MgAl6SnSb8 (magnesium aluminum tin antimonide) in P-42m / a learned potential, Reuss's bound at 300 K, on a structure that the potential relaxed and DFT didn't / bulk modulus in the Reuss approximation at 300 K computed with a machine-learned force field 53.6 GPa
Sn4Si2TeSe2S5 in P1, (10-2) face / r2SCAN+rVV10 / surface energy γ 0.34 J/m^2
Al4As2S3 in Cmc2_1 / r2SCAN+rVV10 / E_f -0.94 eV atom⁻¹
AgCuInGaTe4 in I-4, temperature: 900, bands: hse06, carriers: holes, doping: 19 / AMSET without the carriers' screening of phonons (r2SCAN's bands fitted to HSE06's, with spin-orbit coupling) / polar optical phonon (POP) fraction of intrinsic hole scattering at 900 K 87 % / inverse hole lifetime due to polar phonons in the impurity-free crystal at 900 K 65.2 per ps / σ (p = 10¹⁹ cm⁻³, 900 K, AMSET) 61 S/cm / Seebeck coefficient calculated with AMSET at 900 K and a hole concentration of 10¹⁹ cm⁻³ 406 μV/K
Ca3Au7Sn2Ge2 in Imm2 / r²SCAN / volume per atom 21.1 Å³ per atom
ordered Mg0.75Hg0.25As4 in C2 / HSE06 / calculated smallest valence-to-conduction band separation at the same k-point 0.82 eV
Bi2SnS4 (bismuth tin sulfide) in R-3m, gap: HSE06, wavelength: 365, period: 100, width: 30, height: 150 / an index that was given by hand (remark: a lower bound, with an index that was given by hand) / wire-grid polarizer extinction ratio at 365 nm 67.6 dB
NiGa4Al5 intermetallic in P4/mmm, (103) face, spin-restricted / r²SCAN / surface energy γ 0.83 J/m^2